With r2SCAN, we obtain for the phosphorus monovacancy (V_P) in zinc-blende BP in No. 216 (defect charge of +1) (remark: a lower structure may have been missed; this charge state may not be the stable one) a radial distance r from the vacancy site to each of the 4 nearest B atoms of 2.12 angstrom.